Simulation summary

r²SCAN run on MgPbAgF7 [Pnma] finished: density = 5.02 g/cm³, energy above competing phases = 36 meV/atom, cohesive energy = 3.79 eV/atom